DFT (r2SCAN) predicts that V₄MnFe₂ (space group No. 12) has a net magnetization of 0.00 Bohr magnetons per atom.

DFT (r2SCAN) gives CoPb (space group P4/nmm) (remark: the magnetic order is undecided) a net magnetization of 0.89 Bohr magnetons per atom.

DFT (r2SCAN) gives LiMgSc3V2N6 (space group R3m) a net magnetization of 0.01 Bohr magnetons per atom.

DFT (r2SCAN) predicts that TiNi₉Si₂ (space group No. 123) has a net magnetization of 0.00 Bohr magnetons per atom.

DFT (r2SCAN) gives Ga₂RuO₅ (space group No. 10) a net magnetization of 0.00 Bohr magnetons per atom.

DFT (r2SCAN) predicts that Cu₃ZrO₅ (space group No. 194) (remark: the magnetic order is undecided) has a net magnetization of 0.02 Bohr magnetons per atom.

DFT (r2SCAN) predicts that Ba₃B₂ (space group No. 139) has a net magnetization of 0.00 Bohr magnetons per atom.

r2SCAN+rVV10 predicts that Cu₂PSe₄F (space group No. 12) has a net magnetization of 0.00 Bohr magnetons per atom.

DFT (r2SCAN) gives Cr₃PtN (space group No. 115) a net magnetization of 0.00 Bohr magnetons per atom.

DFT (r2SCAN) predicts that Y₃B (space group No. 182) has a net magnetization of 0.38 Bohr magnetons per atom.

DFT (r2SCAN) gives Ta₄Mn₅CoAl₂ (space group No. 38) a net magnetization of 0.26 Bohr magnetons per atom.

r2SCAN+rVV10 predicts that GeSiSe4 (space group Pmna) has a net magnetization of 0.00 Bohr magnetons per atom.